Calculated properties

C7H5I2NO2 (No. 2) by r2SCAN (remark: doubtful: it includes the strain energy of another functional's geometry) -> formation energy from the elements -0.1 eV per atom
AsAuO2 (No. 12) by LDA (remark: doubtful: it includes the strain energy of another functional's geometry) -> formation energy from the elements -0.8 eV per atom
Ba2Mo2NO5 (No. 123) by PBEsol -> formation energy from the elements -2.3 eV per atom
In2AlAs2Sb (P-3m1) by PBEsol -> formation energy from the elements -0.1 eV per atom
Fe3Ta2Zr (No. 123), ferromagnetic by WC (remark: doubtful: it includes the strain energy of another functional's geometry) -> formation energy from the elements -0.2 eV per atom
Ga4NP2Sb (No. 6) by HSE06 (remark: doubtful: it includes the strain energy of another functional's geometry) -> formation energy from the elements -0.2 eV per atom
Pt2S2Se4Zr (No. 8) by r2SCAN+rVV10 (remark: doubtful: it includes the strain energy of another functional's geometry) -> formation energy from the elements -0.8 eV per atom
Cd3Se4Sn2Te (No. 44) by PBEsol -> formation energy from the elements -0.3 eV per atom
Au15AgSn4 (P4/mmm) by r2SCAN -> formation energy from the elements 0.0 eV per atom
Br6Li2Pd (No. 148) by BEEF-vdW -> formation energy from the elements -1.0 eV per atom
Cd5MgSe4Te2 (No. 156) by PBEsol -> formation energy from the elements -0.6 eV per atom
Pd4Tl3 (No. 148) by r2SCAN -> formation energy from the elements -0.2 eV per atom
CoCuNiW (No. 47) by HSE06 -> formation energy from the elements 0.6 eV per atom
C3Ge5 (No. 115) by PBEsol -> formation energy from the elements 1.0 eV per atom
BaGe2Te3 (P-3m1) by r2SCAN -> formation energy from the elements -0.6 eV per atom
Si3Sn (No. 115) by MS2 (remark: doubtful: it includes the strain energy of another functional's geometry) -> formation energy from the elements 0.1 eV per atom